[DFT-PBEsol] Al5P2AsSb2 in Imm2: lowest optical phonon at the zone centre (negative if imaginary) = 54.25 cm⁻¹
[TPSS] VPd3 in Pm-3m, +4.5% uniaxial strain along [001], other dimensions held (remark: doubtful): mean Fermi velocity = 2.304 10⁵ m/s
[DFT-PBEsol] Cu2 Se4 Ti1 Zn1 in I-42m: formation energy = -0.55 eV/atom
[RPA@r²SCAN] Cl2 Cr1 F1 in Immm (remark: doubtful: it includes the strain energy of another functional's geometry): formation energy = -1.87 eV/atom
[vdW-DF-C09] Cu3AuSn6 in R-3m: density of states within about 0.2 eV of the Fermi level = 0.413 states/eV per atom
[rVV10] bromoform (CHBr3) in P63, at 4.5 GPa: lowest optical phonon at the zone centre (negative if imaginary) = 59.91 cm⁻¹
[MVS] Fe1 Ge2 Mn1 Zr1 in I-4m2: density of states within about 0.2 eV of the Fermi level = 0.442 states/eV per atom, spin polarisation near the Fermi level = -15.58 %, largest spin moment on one atom = 3.142 μB
[DFT-r2SCAN] Fe3 Ge4 Ru1 Y2 in C222: calculated band gap = 0.00 eV